formula, case, functional, remark, total EI cross section (10 eV) [Å²], total EI cross section (12 eV) [Å²], total EI cross section (15 eV) [Å²], total EI cross section (20 eV) [Å²], total EI cross section (30 eV) [Å²], total EI cross section (50 eV) [Å²]
gaseous SbClBr, name: bromochloroantimony, binary-encounter-Bethe (BEB) theory on G0W0 levels//ωB97X-D3(BJ), not checked against measurements, 0.245, 0.932, 3.15, 6.40, 10.2, 12.5
gaseous WH2F2, name: difluorodihydridotungsten, binary-encounter-Bethe (BEB) theory on G0W0 levels//ωB97X-D3(BJ), not checked against measurements; a ground state's spin is unsure, 0.120, 0.365, 1.09, 2.84, 5.40, 7.52
gaseous SiI2, name: diiodosilylene, binary-encounter-Bethe (BEB) theory on G0W0 levels//ωB97X-D3(BJ), not checked against measurements, 0.334, 2.05, 5.16, 9.07, 13.3, 15.2
gaseous WF, name: tungsten monofluoride, binary-encounter-Bethe (BEB) theory on G0W0 levels//ωB97X-D3(BJ), not checked against measurements, 0.590, 1.44, 2.57, 4.27, 6.20, 7.50